DFT results

MnGeO₃ (manganese metagermanate) [Pmma] | r2SCAN+U shifted to the HSE06 gap | refractive index at long wavelengths 1.99 | electronic permittivity 3.96 | refractive index at 589 nm 2.03 | birefringence at long wavelengths 0.070 | birefringence at 589 nm 0.064 | Abbe number 29; vs experiment: MnGeO3 (orthopyroxene (enstatite type), Pbca): refractive index = 1.833 (single crystal, at 589 nm, middle principal value)